compound; symmetry; functional; remark; mixing energy relative to Nb3S and Nb3Se in the Pm-3n structure [meV per atom]
Nb6SeS; Pm-3, no. 200; revTPSS; doubtful: it includes the strain energy of another functional's geometry; 5.420